First-principles data

reaction [Zn(H2O)6]²⁺ + S2O3²⁻ ⇌ [Zn(S2O3)(H2O)5] + H2O in aqueous solution, ligand, in any protonation state: thiosulfate by ωB97M-V/C-PCM//B3LYP-D4 with no outer waters (remark: the same calculation in ωB97M-V/SMD missed its lab check) => log10 K_assoc at T = 25 °C 13.3
the aqueous equilibrium [Al(H2O)6]³⁺ + NO3⁻ ⇌ [Al(NO3)(H2O)5]²⁺ + H2O, ligand, in any protonation state: nitrate by ωB97M-V/SMD//B3LYP-D4 with 12 explicit outer waters plus a DLPNO-CCSD(T) correction found without them (remark: the same calculation in ωB97M-V/SMD missed its lab check; the method's mean absolute error on like measurements is 2.3 log units) => log10 K_assoc at T = 25 °C 0.1
reaction [Zn(H2O)6]²⁺ + C4H2O4²⁻ ⇌ [Zn(C4H2O4)(H2O)5] + H2O in aqueous solution, ligand, in any protonation state: maleate by ωB97M-V/C-PCM//B3LYP-D4 with no outer waters (remark: the same calculation in ωB97M-V/SMD missed its lab check) => log10 K_assoc at T = 25 °C 18.1
solution-phase equilibrium C6H15NO3 + [Ni(H2O)6]²⁺ ⇌ [Ni(C6H15NO3)(H2O)2]²⁺ + 4 H2O (solvent: water), ligand, in any protonation state: triethanolamine by ωB97M-V/SMD//B3LYP-D4 with no outer waters (remark: this method missed its lab check; the method's mean absolute error on like measurements is 8.1 log units) => log10 K_assoc at T = 25 °C 11.8, standard reaction Gibbs energy at 25 °C -67.1 kJ mol⁻¹
reaction [Pt(H2O)4]²⁺ + C2O4²⁻ ⇌ [Pt(C2O4)(H2O)2] + 2 H2O in aqueous solution, ligand, in any protonation state: oxalate by r²SCAN-D4/SMD//B3LYP-D4 with 12 explicit outer waters (remark: the same calculation in ωB97M-V/SMD missed its lab check; the method's mean absolute error on like measurements is 1.9 log units) => log10 K_assoc at T = 25 °C 11.0
reaction of [Ni(H2O)6]²⁺ with C2H3N3 in water to give [Ni(C2H3N3)(H2O)5]²⁺ and H2O, ligand, in any protonation state: 1,2,3-triazole by r²SCAN-D4/SMD//B3LYP-D4 with 12 explicit outer waters (remark: the same calculation in ωB97M-V/SMD missed its lab check; the method's mean absolute error on like measurements is 1.9 log units) => log10 K_assoc at T = 25 °C 2.1
the aqueous equilibrium [Ca(H2O)8]²⁺ + C2H3O2⁻ ⇌ [Ca(C2H3O2)(H2O)6]⁺ + 2 H2O, ligand, in any protonation state: acetate by PBE0-D3(BJ)/SMD//B3LYP-D4 with 12 explicit outer waters (remark: the same calculation in ωB97M-V/SMD missed its lab check; the method's mean absolute error on like measurements is 2.2 log units) => log10 K_assoc at T = 25 °C 4.6
aqueous equilibrium [Co(SO4)(H2O)5] + SO4²⁻ ⇌ [Co(SO4)2(H2O)4]²⁻ + H2O, ligand, in any protonation state: sulfate by r²SCAN-D4/SMD//B3LYP-D4 with 12 explicit outer waters (remark: the same calculation in ωB97M-V/SMD missed its lab check; the method's mean absolute error on like measurements is 1.9 log units) => log10 K_assoc at T = 25 °C 2.0
the aqueous equilibrium [Ga(C3H4N2)(H2O)5]³⁺ + C3H4N2 ⇌ [Ga(C3H4N2)2(H2O)4]³⁺ + H2O, ligand, in any protonation state: pyrazole by r²SCAN-D4/SMD//B3LYP-D4 with 12 explicit outer waters (remark: the same calculation in ωB97M-V/SMD missed its lab check; the method's mean absolute error on like measurements is 1.9 log units) => log10 K_assoc at T = 25 °C 2.8
the aqueous equilibrium [Cu(H2O)4]⁺ + C3H10N2 ⇌ [Cu(C3H10N2)(H2O)]⁺ + 3 H2O, ligand, in any protonation state: 1,3-diaminopropane by r²SCAN-D4/SMD//B3LYP-D4 with 12 explicit outer waters (remark: the same calculation in ωB97M-V/SMD missed its lab check; the method's mean absolute error on like measurements is 1.9 log units) => log10 K_assoc at T = 25 °C 8.2
solution-phase equilibrium H2NSO3⁻ + [Co(H2O)6]²⁺ ⇌ [Co(H2NSO3)(H2O)5]⁺ + H2O (solvent: water), ligand, in any protonation state: sulfamate by LC-ωPBE-D3(BJ)/SMD//B3LYP-D4 with no outer waters (remark: the same calculation in ωB97M-V/SMD missed its lab check; the method's mean absolute error on like measurements is 8.8 log units) => log10 K_assoc at T = 25 °C 3.1
aqueous complexation of the [La(HO2)2(H2O)5]⁺ cation by the HO2⁻ anion to produce [La(HO2)3(H2O)3] + 2 H2O, ligand, in any protonation state: peroxide by r²SCAN-D4/SMD//B3LYP-D4 with no outer waters (remark: the same calculation in ωB97M-V/SMD missed its lab check; the method's mean absolute error on like measurements is 8.8 log units) => log10 K_assoc at T = 25 °C 9.2
reaction [MnF4(H2O)2]⁻ + F⁻ ⇌ [MnF5(H2O)]²⁻ + H2O in aqueous solution by r²SCAN-D4/SMD//B3LYP-D4 with 12 explicit outer waters (remark: the same calculation in ωB97M-V/SMD missed its lab check; the method's mean absolute error on like measurements is 1.9 log units) => log10 K_assoc at T = 25 °C -0.9
reaction [Pb(NH3)5]²⁺ + NH3 ⇌ [Pb(NH3)6]²⁺ in aqueous solution by r²SCAN-D4/SMD//B3LYP-D4 with no outer waters (remark: the same calculation in ωB97M-V/SMD missed its lab check; the method's mean absolute error on like measurements is 8.8 log units) => log10 K_assoc at T = 25 °C -2.7
aqueous-phase complex formation step [Cu(H2O)4]⁺ + I⁻ ⇄ [CuI(H2O)3] + H2O by PBE0-D3(BJ)/SMD//B3LYP-D4 with no outer waters (remark: the same calculation in ωB97M-V/SMD missed its lab check; the method's mean absolute error on like measurements is 8.8 log units) => log10 K_assoc at T = 25 °C 10.1
complex formation step Cu(C3H4N2)(OH) + C3H3N2⁻ ⇄ Cu(C3H3N2)2⁻ + H2O in aqueous medium, ligand, in any protonation state: imidazole by r²SCAN-D4/SMD//B3LYP-D4 with no outer waters (remark: the same calculation in ωB97M-V/SMD missed its lab check; the method's mean absolute error on like measurements is 8.8 log units) => log10 K_assoc at T = 25 °C 7.4